{"compound": "rhombohedral In₂Al₅P₅As₂", "space_group": "R3m", "system": "v_{As}⁰ (site 2 of 2), 42-atom cell, from the pure elements", "method": "PBEsol", "remark": "doubtful: it relaxed to a cell whose proportions differ from the given one's by over 8%", "formation energy [eV]": 3.88}
{"compound": "Ca2ZrPd9", "space_group": "P4/mmm", "system": "neutral Pd vacancy (site 3 of 4), 24-atom cell, from the pure elements", "method": "r2SCAN", "remark": "doubtful: the cell, or its vacuum, may be too small for this result", "formation energy [eV]": 1.18}
{"compound": "tetragonal CuIn", "space_group": "I4/m", "system": "v_{In}⁰, 24-atom cell, In-rich", "method": "r²SCAN+SOC", "remark": "doubtful: it includes the strain energy of another functional's geometry", "formation energy [eV]": 1.27}
{"compound": "V15Al", "space_group": "Pm-3m", "system": "neutral V vacancy (site 3 of 4), 32-atom cell, Al-rich", "method": "PBEsol", "formation energy [eV]": 2.78}
{"compound": "rhombohedral Hf₂Cr₃Mn", "space_group": "R3̄m", "system": "v_{Cr}⁰, 24-atom cell, from the pure elements", "method": "MACE-MPA-0 (machine-learned potential)", "formation energy [eV]": 2.71}
{"compound": "orthorhombic Ir₃B₂", "space_group": "Fdd2", "system": "Heᵢ⁰, 30-atom cell, Ir-rich", "method": "r2SCAN", "formation energy [eV]": 3.89}
{"compound": "orthorhombic WMoRu₄Ir₂", "space_group": "Amm2", "system": "Ru_{Ir}⁰, 32-atom cell, from the pure elements", "method": "rev-vdW-DF2", "remark": "doubtful: it includes the strain energy of another functional's geometry", "formation energy [eV]": 0.55}
{"compound": "orthorhombic ScPtGe", "space_group": "Pnma", "system": "Ptᵢ⁰, 24-atom cell, from the pure elements", "method": "optB88-vdW", "remark": "doubtful: it includes the strain energy of another functional's geometry", "formation energy [eV]": 1.73}
{"compound": "rhombohedral Li₂PdTeO₆", "space_group": "R3", "system": "Teᵢ⁰, 40-atom cell, from the pure elements", "method": "r2SCAN", "formation energy [eV]": 2.07}
{"compound": "tetragonal Mo₄Al₃", "space_group": "I4/mmm", "system": "v_{Mo}⁰ (next to 6 Al and 8 Mo), 35-atom cell, Al-rich", "method": "r2SCAN", "formation energy [eV]": 2.77}
{"compound": "orthorhombic GaAl₇N₈", "space_group": "Fmm2", "system": "v_{Al}⁰ (site 2 of 4), 48-atom cell, from the pure elements", "method": "MACE-MPA-0 (machine-learned potential)", "formation energy [eV]": 6.62}
{"compound": "monoclinic SiSn", "space_group": "P2/m", "system": "Si_{Sn}⁰ (next to 4 Sn), 24-atom cell, Sn-rich", "method": "PBEsol", "formation energy [eV]": -0.44}